SCAN+rVV10 run on InLaYZn in F-43m, cubic finished: mean atomic volume = 26.5 Å³/atom
r²SCAN run on NiAs-type BaO finished: formation enthalpy = -2.79 eV/atom [measured: BaO (NaCl type, Fm-3m): formation enthalpy = -553.5 kJ/mol (298 K)]
MACE-MPA-0 (machine-learned potential) run on ordered Ga1.5Al0.5O3 in R-3, rhombohedral finished: formation enthalpy = -2.26 eV/atom
HSE run on Cs2CuAuBr6 in I4/mmm (remark: doubtful: two programs disagree under PBEsol) finished: mean radius of the first coordination shell around the bromine site = 2.400 Å
MACE-MPA-0 (machine-learned potential) run on Ba2H4Pd in I4/mmm, tetragonal finished: formation enthalpy = -0.56 eV/atom
GGA-PBEsol run on Bi2Te5 in Fdd2, orthorhombic (remark: without LO-TO splitting) finished: highest Γ-point phonon frequency = 148 cm^-1
r²SCAN+D3(BJ) run on Se6Sn2Zr in R-3, rhombohedral, -3.6% (0001) biaxial strain finished: length of lattice vector a = 6.394 Å, c = 19.23 Å, density = 5.871 g/cc, average distance from each atom to its closest neighbor = 2.681 Å, shortest Se nearest-neighbour distance = 2.680 Å, largest Se–ligand distance in the first coordination shell = 2.689 Å
HSE12 run on Cs2CuF6K in Fm-3m, cubic finished: lowest Γ-point phonon frequency excluding acoustic modes (imaginary reported as negative) = 64.85 cm^-1
HSE run on MgRh5 in Cmmm, orthorhombic finished: lowest Γ-point phonon frequency excluding acoustic modes (imaginary reported as negative) = 101.0 cm^-1
HSE12s run on CrTi4 in I4/m, tetragonal, +3% (001) biaxial strain finished: N(E) within ~0.2 eV of EF = 0.697 states/eV per atom, E(ε) − E(0) = 23.62 meV per atom, average of the two in-plane principal stresses (tension taken as positive) = 7.608 GPa
PET-OMat-S (machine-learned potential) run on ordered InAs0.5P0.5 in Cm, monoclinic finished: mean atomic volume = 28.0 Å³/atom
r²SCAN+rVV10 run on NbS2Se4Sn2 in P3m1, trigonal finished: N(E) within ~0.2 eV of EF = 0.295 states/eV per atom
GGA-PBEsol run on AlNb3 in P4/mmm, tetragonal finished: mean atomic volume = 17.1 Å³/atom
r²SCAN run on Hf2RhAu3 in P4mm, +1% uniaxial strain along [110], other dimensions held finished: N(E) within ~0.2 eV of EF = 0.412 states/eV per atom, E(ε) − E(0) = 1.664 meV per atom, uniaxial tensile stress (negative in compression) = 2.994 GPa
HSE run on AlBAs2 in P-4m2, -0.75% biaxial strain in the (001) plane finished: theoretical energy band gap = 1.16 eV
GGA-PBEsol run on CaMg2Se3 in Immm, orthorhombic finished: static dielectric constant ε0 = 18.3
r²SCAN run on Rb2AuAgTe2 in C2/m finished: mean atomic volume = 41.2 Å³/atom
HSE run on AgCuGe2Sr in I-4m2, tetragonal (remark: without LO-TO splitting) finished: highest Γ-point phonon frequency = 215 cm^-1
GGA-PBEsol run on BeCd4SeTe4 in I-4m2, tetragonal finished: mean atomic volume = 30.3 Å³/atom
PET-MAD-S 1.6 (machine-learned potential) run on RuTa2Ti in I4/mmm, tetragonal finished: bulk modulus B = 173 GPa
GGA-PBEsol run on Hf2P3Si in P-4m2, tetragonal finished: bulk modulus B = 143 GPa
HSE run on spinel Ga2O4Zn, under uniaxial strain of -1.5% in the [111] direction, other dimensions fixed finished: theoretical Eg^dir = 4.658 eV
r²SCAN+SOC run on IrSn8Zn3 in Pm-3m, cubic finished: formation enthalpy = 0.07 eV/atom
GGA-PBEsol run on AlPtTa in F-43m, cubic, under uniaxial strain of -3.6% in the [110] direction, other dimensions fixed finished: E(ε) − E(0) = 24.33 meV per atom, uniaxial tensile stress (negative in compression) = -11.90 GPa